We ran PBEsol on ScAgAl [Amm2] (remark: doubtful: it relaxed to a cell whose proportions differ from the given one's by over 8%) and found that its bulk modulus B is 92 GPa.

We ran PBEsol on Ir2Au5 [C2/m] and found that its bulk modulus B is 206 GPa.

When LaHfIr2 [P4/mmm] is calculated with HSE06, the bulk modulus B is 152 GPa.

We ran B3LYP on CsAlSe3 [Cc] and found that its bulk modulus B is 10 GPa.

When MgZrNi2 [P4/mmm] is calculated with GAM, the bulk modulus B is 94 GPa.

When Pt2CuGa2 [P-3m1] is calculated with PET-OMat-S (machine-learned potential), the bulk modulus B is 136 GPa.

When CsRbIn2I6 [Cm] is calculated with r2SCAN, the bulk modulus B is 4 GPa.

When Na3BiSb2Te6 [C2/m] is calculated with PBEsol (remark: doubtful: it relaxed to a cell whose proportions differ from the given one's by over 8%), the bulk modulus B is 31 GPa.

When SrCF [C2/m] is calculated with PBEsol, the bulk modulus B is 56 GPa.

We ran SOGGA on CoPdAs [F-43m] and found that its bulk modulus B is 185 GPa.

We ran PBEsol on K3Tl2InO6 [C2/m] and found that its bulk modulus B is 86 GPa.

We ran PET-OMat-S (machine-learned potential) on Cs2RbWO3F3 [R3] and found that its bulk modulus B is 30 GPa.